Simulation summary

W₂B(211) contact on CuAlTe₂(110) by r2SCAN+rVV10 with HSE06 band edges (remark: this method failed a lab check: a barrier's change between two metals on one substrate) -> n-SBH 1.16 eV, p-SBH 0.953 eV